Simulation summary

According to r²SCAN with HSE06 band edges, Li incorporated on the Zn sublattice (Li_Zn) in ZnBa2Si2O7 in C2/c (remark: further charges may be stable) has a number of unpaired electrons per defect of charge 0 of 1 and a number of unpaired electrons per defect of charge -1 of 0.00. According to r²SCAN+rVV10 with HSE06 band edges, Sb on the Ga site (Sb_Ga) in ordered GaSb0.75As0.25 in P-43m (remark: further charges may be stable) has a number of unpaired electrons per defect of charge +2 of 0.00 and a number of unpaired electrons per defect of charge +1 of 1. According to r²SCAN with HSE06 band edges, Fe incorporated on the Sn sublattice (Fe_Sn) in WSnCu6Se8 in F-43m (remark: further charges may be stable) has a number of unpaired electrons per defect of charge 0 of 4 and a number of unpaired electrons per defect of charge -1 of 5. At the r²SCAN with HSE06 band edges level, S on Al's site in Ag2Al2TeS3 in C2 (remark: further charges may be stable) shows a number of unpaired electrons per defect of charge +2 of 1, a number of unpaired electrons per defect of charge +1 of 0.00, a number of unpaired electrons per defect of charge 0 of 1, a number of unpaired electrons per defect of charge -1 of 0.00 and a number of unpaired electrons per defect of charge -3 of 0.00. At the r²SCAN+rVV10 with HSE06 band edges level, interstitial Sr (Sr_i) in AlSr3Sb3 in Cmce (remark: further charges may be stable) shows a number of unpaired electrons per defect of charge +2 of 0.00 and a number of unpaired electrons per defect of charge +1 of 1. According to r²SCAN with HSE06 band edges, La incorporated on the Ba sublattice (La_Ba) in ordered Ba0.5Sr0.5CuSeF in P4mm (remark: further charges may be stable) has a number of unpaired electrons per defect of charge +1 of 0.00 and a number of unpaired electrons per defect of charge 0 of 1. At the r²SCAN with HSE06 band edges level, Al incorporated on the Zr sublattice (Al_Zr) in ZrCaGeO5 in P-1 (position 1a, x/a = 0, y/b = 0, z/c = 0) (remark: further charges may be stable) shows a number of unpaired electrons per defect of charge 0 of 1 and a number of unpaired electrons per defect of charge -1 of 0.00. At the r²SCAN+rVV10 with HSE06 band edges level, Cr on Y's site in YAuS2 in R-3m shows a number of unpaired electrons per defect of charge 0 of 3 and a number of unpaired electrons per defect of charge -1 of 4. According to r²SCAN+rVV10 with HSE06 band edges, a Cd monovacancy (V_Cd) in ordered Mg0.2Cd0.8Te in R3m (position 3a, x/a = 0, y/b = 0, z/c = 0.2) has a number of unpaired electrons per defect of charge +2 of 0.00, a number of unpaired electrons per defect of charge 0 of 0.00, a number of unpaired electrons per defect of charge -1 of 1 and a number of unpaired electrons per defect of charge -2 of 0.00. At the r²SCAN with HSE06 band edges level, a Sc monovacancy (V_Sc) in 2H-copper scandium oxide in P63/mmc (remark: further charges may be stable) shows a number of unpaired electrons per defect of charge -2 of 1 and a number of unpaired electrons per defect of charge -3 of 0.00. At the r²SCAN+rVV10 with HSE06 band edges level, a Se monovacancy (V_Se) in In2BaSe4 in Fddd (32h position, fractional coordinates 0.0, 0.25, 0.66) (remark: further charges may be stable) shows a number of unpaired electrons per defect of charge +2 of 0.00, a number of unpaired electrons per defect of charge 0 of 0.00, a number of unpaired electrons per defect of charge -1 of 1 and a number of unpaired electrons per defect of charge -2 of 0.00. According to r²SCAN with HSE06 band edges, a Sc monovacancy (V_Sc) in ScBiSr2O6 in P21/c has a number of unpaired electrons per defect of charge +3 of 0.00, a number of unpaired electrons per defect of charge +2 of 1, a number of unpaired electrons per defect of charge +1 of 0.00, a number of unpaired electrons per defect of charge 0 of 1, a number of unpaired electrons per defect of charge -1 of 0.00 and a number of unpaired electrons per defect of charge -3 of 0.00. According to r²SCAN+rVV10 with HSE06 band edges, N incorporated on the Se sublattice (N_Se) in ordered MoSe0.5S1.5 in P3m1 has a number of unpaired electrons per defect of charge 0 of 1 and a number of unpaired electrons per defect of charge -1 of 0.00. At the r²SCAN with HSE06 band edges level, interstitial Al (Al_i) in ordered Ga0.25Al0.75N in Pm shows a number of unpaired electrons per defect of charge +3 of 0.00, a number of unpaired electrons per defect of charge +1 of 0.00, a number of unpaired electrons per defect of charge 0 of 1 and a number of unpaired electrons per defect of charge -1 of 0.00. According to r²SCAN with HSE06 band edges, F incorporated on the O sublattice (F_O) in double perovskite barium indium tantalate (remark: further charges may be stable) has a number of unpaired electrons per defect of charge +1 of 0.00 and a number of unpaired electrons per defect of charge 0 of 1. At the r²SCAN+rVV10 with HSE06 band edges level, Mg on In's site in In2MoO4(TeO3)2 in P21/c (site 4e at 0.18 0.74 0.13) shows a number of unpaired electrons per defect of charge 0 of 1 and a number of unpaired electrons per defect of charge -1 of 0.00. At the r²SCAN with HSE06 band edges level, Co at an interstitial site (Co_i) in zirconium(IV) oxide (ZrO2) in Pca21 (remark: further charges may be stable) shows a number of unpaired electrons per defect of charge +4 of 1, a number of unpaired electrons per defect of charge +3 of 0.00, a number of unpaired electrons per defect of charge +1 of 2, a number of unpaired electrons per defect of charge 0 of 1 and a number of unpaired electrons per defect of charge -1 of 0.00. According to r²SCAN+rVV10 with HSE06 band edges, interstitial H in AuAlTe2 in Ibam has a number of unpaired electrons per defect of charge +1 of 0.00 and a number of unpaired electrons per defect of charge 0 of 1. At the r²SCAN with HSE06 band edges level, K incorporated on the Ba sublattice (K_Ba) in BaSi6ON8 in Imm2 (remark: further charges may be stable) shows a number of unpaired electrons per defect of charge 0 of 1 and a number of unpaired electrons per defect of charge -1 of 0.00. According to r²SCAN with HSE06 band edges, S on F's site in TmMoO4F in C2/m (remark: further charges may be stable) has a number of unpaired electrons per defect of charge +3 of 0.00, a number of unpaired electrons per defect of charge +2 of 1, a number of unpaired electrons per defect of charge +1 of 0.00 and a number of unpaired electrons per defect of charge -1 of 0.00. According to r²SCAN with HSE06 band edges, Nb incorporated on the Ti sublattice (Nb_Ti) in normal spinel dimagnesium titanate in Fd-3m has a number of unpaired electrons per defect of charge +1 of 0.00, a number of unpaired electrons per defect of charge 0 of 1 and a number of unpaired electrons per defect of charge -1 of 2. According to r²SCAN with HSE06 band edges, N on O's site in Ca2(Se2O5)(SeO3) in P-1 (site 2i at 0.25 0.07 0.96) has a number of unpaired electrons per defect of charge +3 of 0.00, a number of unpaired electrons per defect of charge +2 of 1, a number of unpaired electrons per defect of charge +1 of 0.00, a number of unpaired electrons per defect of charge 0 of 1 and a number of unpaired electrons per defect of charge -1 of 0.00. According to r²SCAN+rVV10 with HSE06 band edges, S on the Mo site (S_Mo) in ordered W0.5Mo0.5S2 in Cmm2 has a number of unpaired electrons per defect of charge 0 of 0.00, a number of unpaired electrons per defect of charge -1 of 1 and a number of unpaired electrons per defect of charge -2 of 0.00. At the r²SCAN with HSE06 band edges level, Ca on the Ga site (Ca_Ga) in Ga6Ca5O14 in Cmc21 (8b (0.24, 0.1, 0.27)) (remark: further charges may be stable) shows a number of unpaired electrons per defect of charge 0 of 1 and a number of unpaired electrons per defect of charge -1 of 0.00.